Calculated properties

When gaseous Hf(MeCp)(NMe2) (name: (dimethylamido)(methylcyclopentadienyl)hafnium) is calculated with G0W0@ωB97X-D3(BJ)//ωB97X-D3(BJ) (remark: not checked against measurements; a ground state's spin is unsure; spin-contaminated), the binding energy of occupied level 7 (counted from the highest, with levels of like energy grouped) is 12.9 eV, the binding energy of occupied level 8 (counted from the highest, with levels of like energy grouped) is 13.2 eV, the binding energy of occupied level 9 (counted from the highest, with levels of like energy grouped) is 13.5 eV, the binding energy of occupied level 10 (counted from the highest, with levels of like energy grouped) is 13.6 eV, the binding energy of occupied level 11 (counted from the highest, with levels of like energy grouped) is 14.6 eV and the binding energy of occupied level 12 (counted from the highest, with levels of like energy grouped) is 14.7 eV.
We ran ωB97M-V/SMD//B3LYP-D4 on W-O bond breaking by HF(aq) in WO₃ modeled as a WO₂(OH)-OWO₂OH cluster (3 further explicit waters, etchant at 1 mol/L, a path on which the metal first binds the new group) (remark: this method missed its lab check; includes the metal's uptake of water; the metal may hold too few waters; forms with a further bridge, which can be much lower, were left out) and found that its electronic energy of the first intermediate relative to the separated reactants (with the bond whole and a new group other than water on the metal) is -144.1 kJ/mol, its electronic energy of the second transition state relative to the separated reactants (H transfer) is -69.9 kJ/mol, its electronic energy of the second intermediate relative to the separated reactants (with the bond whole and a new group other than water on the metal) is -122.7 kJ/mol and its electronic energy of the third transition state relative to the separated reactants (W-O breaks) is -93.7 kJ/mol.
We ran optB88-vdW on rev-vdW-DF2 geometries on an ordered monolayer of the thiol C8H18S (R-SH → RS* + ½ H2, R = octyl) on pristine TiN(100) (3.2 molecules per nm², 2 per cell) (remark: this kind of calculation missed its lab check; such changes were mostly too negative; noisy by about 0.05 eV) and found that its change in work function on coating is 0.85 eV.
When an In atom (bonded to 6 O; 3.74 Å from the defect) at an O vacancy (charge +2; the missing O was bonded to 2 In and 2 Ga; nearest metals Ga at 2.4 Å, In at 2.5 Å, Ga at 2.6 Å, In at 2.9 Å and In at 3.6 Å) in amorphous oxide with a metal composition of In:Ga:Zn = 2:3:1 is calculated with r2SCAN (remark: not checked against measurements; a learned potential made the glass; without the cell's charged background, about 0.2 eV higher per unit of positive charge; with the core hole its sign may differ), the initial-state In 1s binding-energy shift (relative to its element's mean in the defect-free film) is 0.31 eV and the initial-state In 1s binding-energy shift (relative to the same atom without the defect) is 0.20 eV.
We ran HSE06 on r2SCAN geometries on an O atom (bonded to 4 In at 2.19 to 2.36 Å) in amorphous In-Ga-O with In:Ga = 3:1 (defect-free, quenched sample 6) (remark: such values missed their lab check; a learned potential made the glass) and found that its quadrupole coupling C_Q of ¹⁷O is -2.92 MHz.
When the point defect Re_Al in cubic ordered AlSb₀.₇₅As₀.₂₅ in P-43m, No. 215 (an ordered alloy) is calculated with r2SCAN+rVV10 with HSE06 band edges (remark: spin-orbit coupling matters here, and is left out; less sure for a partly filled d or f shell), the transition level above valence band (+1/0) is 0.48 eV and the transition level below conduction band (+1/0) is 0.94 eV.
When the band of the Si-O stretch of OH bonded to Si (the 3rd highest in wavenumber of 3 such; one mode per cell) at the reacting site after the step (O)2Hf(NEtMe)2* + H2O → (O)2Hf(NEtMe)(OH)* + HNEtMe (earlier: Hf(NEtMe)4 binds at O-H and loses NEtMe as HNEtMe, then the grafted group loses NEtMe as HNEtMe to another O-H) on amorphous SiO₂ with a surface OH density of 4.1 nm⁻² (1.5 nm² cell) is calculated with rev-vdW-DF2 (remark: not checked against measurements; one small patch, and a learned potential made the glass; the product may have lower forms), the infrared intensity (per cell, field normal to the surface) is 15 km/mol.
We ran HSE06 on zirconium on the aluminum site near the interface of a-ZrO₂ on a-Al₂O₃ (1.0 Å into the amorphous Al2O3 from interface 1, at a site bonded to 5 O) (remark: one site in one model) and found that its net spin moment (charge state +1) is 0.00 μB, its length of the Zr atom's shortest bond, to O (charge state +1) is 1.944 Å and its intrinsic atomic orbital (IAO) charge of the Zr atom (charge state +1) is 1.66 e.
When gaseous Zn(OH)(dmap) (name: (1-dimethylamino-2-propoxo)(hydroxo)zinc) is calculated with binary-encounter-Bethe (BEB) theory on G0W0 levels//ωB97X-D3(BJ) (remark: not checked against measurements), the electron-impact ionization rate coefficient (Maxwellian electrons, kT = 2 eV) is 4.6e-16 m³/s, the electron-impact ionization rate coefficient (Maxwellian electrons, kT = 3 eV) is 3.8e-15 m³/s, the electron-impact ionization rate coefficient (Maxwellian electrons, kT = 5 eV) is 2.6e-14 m³/s and the electron-impact ionization rate coefficient (Maxwellian electrons, kT = 10 eV) is 1.4e-13 m³/s.
We ran TASK on r2SCAN+rVV10 geometries on the short-circuited TiN(111)/Pca2_1-Hf₀.₅Zr₀.₅O₂(001)/TiN(111) heterostructure with each electrode terminated by its Ti plane (8 cation planes thick, ordered alloy, rock-salt TiN strained to fit the film, single domain, polarization counted from cubic fluorite, with Si in place of all the outermost cations at its top interface) (remark: not checked against measurements; an interface reacted; such voltages were far off in lab checks, mostly with the wrong sign) and found that its built-in voltage (top electron barrier minus bottom, at zero displacement field) is 0.48 V.
We ran DD-r2SCAN on the V_O–W_Hf center in monoclinic hafnium oxide (on the O site with 3 Hf neighbours at a mean 2.08 Å, net spin 2 μB at charge -2 and 1 μB at charge -3) (remark: the spin is unsure; the host also self-traps holes; such values missed their lab check) and found that its emission width at 0 K (hole capture at charge -3) is 0.46 eV.
We ran PW6B95-D3(BJ)//ωB97X-D3(BJ) on the gas-phase conversion of RuH₂F₃ to RuH₃F₂ via protonolysis by H₂ with release of HF (remark: the same calculation in ωB97M-V missed its lab check on transition metals' reaction enthalpies; a species has a lower, rearranged form; a species is a high-lying doublet, not what would really form) and found that its reaction enthalpy at 298 K is -136.5 kJ/mol.
When the etch step Br2(g) → Br (on a further Si) + Br (on a further Si), with the surface's Si-Si parted (the first reaction of Br2 near the Si-Si back bond of (*Si)SiF3; once the site has reacted with 2 F2) on Si(100)-2×1 with the dangling bond of every dimer atom saturated by one F (1.18 nm² cell) is calculated with r2SCAN+rVV10 (remark: this method missed its lab check on barriers; another bond may react more easily), the activation barrier (from the adsorbed state) is 0.50 eV, the transition-state energy (relative to the separated reactants) is 0.23 eV, the reverse barrier is 3.08 eV and the overall barrier (largest rise from any state to a later one) is 0.50 eV.
We ran transition-state theory on HSE06-D3(BJ)//r2SCAN+rVV10 on the reaction CH4(g) → CH3* + H* (dissociative adsorption; CH3 goes to the In rest atom and H to the In adatom) at an adatom and the nearest rest atom (bare In and bare In) on bare InN(0001)-2×2 surface with In adatoms (1.30 nm² cell) (remark: r2SCAN+rVV10 missed its lab check on barriers; the path was followed in a higher electronic state) and found that its log10 of the rate of crossing the barrier in s⁻¹ (from the gas at 1 Torr, per free site, 400 °C) is -7.0, its log10 of the rate of crossing the barrier in s⁻¹ (from the gas at 1 Torr, per free site, 550 °C) is -5.1 and its log10 of the rate of crossing the barrier in s⁻¹ (from the gas at 1 Torr, per free site, 700 °C) is -3.7.
When Li on Al's site in α-Al2O3 in R-3c (net spin 1 μB at charge -1 and 0 μB at charge -2) is calculated with r2SCAN (remark: less sure for a partly filled level; from an extrapolated curve; such barriers missed their lab check, and real ones can be far lower), the classical capture barrier from the configuration-coordinate curves (hole capture at charge -2) is 0.04 eV and the Marcus capture barrier (hole capture at charge -2) is 0.03 eV.
When a C atom (bonded to 3 H and Si; one of 2 alike) of intact adsorbed SiMe2(NMe2)2 on bare Pd(111) surface (coverage 0.95 per nm²) is calculated with PBEsol ΔSCF on r2SCAN+rVV10 geometries (remark: its lab check passed, but had no case like this), the core-level C 1s binding energy (from the Fermi level, calibrated to one measured line) is 284.16 eV.
We ran r2SCAN+rVV10 on the reaction H(g) + SiH3* → SiH2* + H2(g) (abstraction by a radical) at a surface C atom on otherwise hydrogen-terminated diamond(111) (a neighbouring C bears H, 0.88 nm² cell) and found that its zero-point correction to the activation barrier (from the adsorbed state) is -0.02 eV, its zero-point correction to the transition-state energy (relative to the separated reactants) is 0.01 eV, its zero-point correction to the adsorption energy before reaction is 0.04 eV and its zero-point correction to the reaction energy (from the separated reactants to the separated products) is 0.00 eV.
We ran PBEsol on r2SCAN+rVV10 geometries on the 8-formula-unit perovskite SrHfO₃ cell containing 1 In in place of Hf and 1 H on interstitial sites (lowest arrangement found, stress-free, space group P1, pseudocubic axes a ≤ b ≤ c) (remark: not checked against measurements) and found that its mean Born effective charge of Sr along a is 2.52 e, its mean Born effective charge of Sr along b is 2.51 e, its mean Born effective charge of Sr along c is 2.48 e, its mean Born effective charge of Hf along a is 5.62 e, its mean Born effective charge of Hf along b is 5.64 e and its mean Born effective charge of Hf along c is 5.55 e.
When a single Ti adatom on 4H-SiC(0001), with one H on each top Si atom (including any reaction with the surface) is calculated with PBEsol (remark: the same calculation in r2SCAN+rVV10 missed its lab check; it reacts with the surface, and a lower structure may well be missing), the binding energy against the free atom (positive if bound) is 2.74 eV.
When gaseous C2F5 (name: pentafluoroethyl radical) is calculated with binary-encounter-Bethe (BEB) theory on G0W0 levels//ωB97X-D3(BJ) (remark: not checked against measurements), the total electron-impact ionization cross section at 100 eV is 8.63 Å², the total electron-impact ionization cross section at 200 eV is 8.08 Å², the total electron-impact ionization cross section at 500 eV is 5.43 Å² and the total electron-impact ionization cross section at 1000 eV is 3.48 Å².
We ran r2SCAN+rVV10 on the ligand transfer F* + B(CH3)3 → CH3* + BF(CH3)2, which hands CH3 to a top Al atom (originally bonded to 5 F) on non-crystalline AlF₃ (1.39 nm² cell) (remark: one site of one small amorphous model) and found that its zero-point correction to the activation barrier (from the adsorbed state) is -0.01 eV, its zero-point correction to the transition-state energy (relative to the separated reactants) is 0.05 eV, its zero-point correction to the adsorption energy before reaction is 0.06 eV and its zero-point correction to the reaction energy (from the separated reactants to the separated products) is -0.01 eV.
We ran PBEsol ΔSCF on r2SCAN+rVV10 geometries on a C atom (in C9H21O3Ti; bonded to H, O and 2 C; C-O 1.41 Å, C-C 1.52 Å; one of 2 alike) of the adsorbed product of the step O-H* + Ti(OiPr)4 → O-Ti(OiPr)3* + iPrOH on hydroxylated wurtzite ZnO(0001), with 5.6 bridging OH per nm² (coverage 0.92 per nm²) (remark: its lab check passed, but had no case like this; the slab has an unscreened polarization field; the slab's own field lowers the top's lines by roughly 0.2 eV against the substrate's; the product may have lower forms) and found that its core-level C 1s binding energy (from the vacuum level of the adsorbate-free surface, calibrated to one measured line) is 289.08 eV.
We ran optB88-vdW//rev-vdW-DF2 on CH3 adsorbed on Al-terminated γ-TiAl(110) precovered with 15.3 Al per nm² (1.37 nm² cell) (remark: the same calculation in rev-vdW-DF2 missed its lab check on clean surfaces) and found that its adsorption energy (negative if bound) is -2.65 eV and its change in adsorption energy from the clean surface (positive if weaker) is -0.77 eV.
We ran rev-vdW-DF2 on the band of the bend of CH bonded to two C and Ir (mixed with the C-C stretch of CH bonded to two C and Ir; the 5th highest in wavenumber of 6 such; 4 modes per cell) at the reacting site after the step RuCp2 → Ru(C5H5)* + C5H5* on Ir(111)-(2×2)-O (fcc hollow, 1/4 ML) (1.0 nm² cell) (remark: such values missed their lab check in r2SCAN+rVV10; the product may have lower forms) and found that its harmonic wavenumber (intensity-weighted mean) is 928 cm-1.
When the V_N–Zr_Al center in wurtzite aluminum nitride (charge 0, spin 1, about Cs symmetry, nucleus: N with 4 Al at 1.87 to 1.91 Å, 3.56 Å from the atom with the most spin, mean of 2 alike) is calculated with PBEsol on HSE06 geometries (remark: the sign means little, as η is near 1), the quadrupole coupling eQVzz/h of ¹⁴N is -0.14 MHz.
When the band of the up-and-down vibration of H bonded to three Mo (mixed with the in-plane vibration of H bonded to three Mo; the higher in wavenumber of 2 such; one mode per cell) at the reacting site before the step SiH2* → SiH* + H* (earlier: SiH4 dissociates at its bond to H, then the fragment gives H to the face) on pristine Mo(110) (1.1 nm² cell) is calculated with r2SCAN+rVV10, the share of the named motion in the band is 65 %.
We ran r2SCAN+rVV10 on a (100)-cut slab of B1-GaN (Fm-3m) with 8 cationic layers and vacuum on both sides (2×2 cell, with 3 H2O taken up on each face per 36 Å² cell) (remark: not checked against measurements; it may have no barrier to the lower form; only metastable) and found that its energy relative to the bulk wurtzite (P63mc) phase and free H2O at 0 K is 711.5 meV per cation and its energy above the lowest structure found for this film is 515 meV per cation.
We ran optB88-vdW//rev-vdW-DF2 on CO adsorbed on a silicon-terminated TaSi₂(10-12) slab precovered with 5.9 oxygen atoms per nm² (1.53 nm² cell) (remark: the same calculation in rev-vdW-DF2 missed its lab check on clean surfaces; the surface itself rearranges) and found that its adsorption energy (negative if bound) is -1.40 eV and its change in adsorption energy from the clean surface (positive if weaker) is -0.02 eV.
We ran TASK on zinc on the aluminum site near the interface of a-Al₂O₃ on a-InGaZnO₄ (0.4 Å into the amorphous Al2O3 from interface 2, at a site bonded to 4 O) (remark: one site in one model; the glass itself may hold the carrier; involves a charge at which the stack's own anions bond to each other; the same calculation in HSE06 missed its lab check) and found that its transition level above valence band of amorphous InGaZnO4 (+1/-1) is 0.17 eV.
We ran rev-vdW-DF2 on a bilayer of GaSe-type Ga2SSe (S-Ga-Ga-Se from the bottom) on HfS2 midway between AbC AbbA and AbC BccB stacking (sites lettered from the bottom, anions in capitals, strained to a common lattice) (remark: not checked against measurements) and found that its electrostatic potential step (vacuum above minus below) is 275.9 mV.
We ran PBEsol ΔSCF on r2SCAN geometries on an O atom (bonded to 4 Hf at 2.15 to 2.74 Å; 2.0 Å from the defect's centre; 3.9 Å into the monoclinic HfO2(010) from the electrode's outer plane) at an O vacancy (4.4 Å into the monoclinic HfO2(010) from the electrode's outer plane) in a stack of W(110)/m-HfO₂(010)/W(110) MIM stack (remark: atoms' shifts narrowly missed their lab check; one small model of the interface; a lower structure may be missing) and found that its core-level O 1s binding-energy shift (relative to the same atom without the defect) is 0.21 eV, its initial-state part of the O 1s shift (relative to the same atom without the defect) is 0.38 eV and its final-state (screening) part of the O 1s shift (relative to the same atom without the defect) is -0.17 eV.
When Hf migration by the vacancy mechanism in OsAl in Pm-3m (starting from Hf on Os's site and a vacancy of Os, whose lowest pair has Hf moved to Al's site) is calculated with r2SCAN (remark: not checked against measurements; an upper bound; activation energies built on it missed their lab check), the migration barrier (in all three dimensions) is 3.40 eV and the top of the highest hop in which the guest moves (above the lowest guest-vacancy pair) is 1.97 eV.